Simulation summary

We ran SCAN on Ti$_{5}$Cd [No. 10] and found that its density of states within about 0.4 eV of the Fermi level is 1.253 states/eV per atom.
We ran SevenNet-l3i5 (machine-learned potential) on Nb$_{4}$InC$_{2}$Se [No. 187] and found that its formation energy is -0.58 eV/atom.